DFT results

[derived from harmonic phonons (r2SCAN, with PBEsol's Born charges)] orthorhombic KCu2F5 (space group No. 65): harmonic ρc_v(298 K) from r2SCAN = 2.85 MJ/(m³·K)